GGA-PBEsol predicts that platinum at the tin position in Sn6SiO8 (space group I-4m2, no. 119) (sublattice concentration 1/12) has an energy of substitution of 3.82 eV.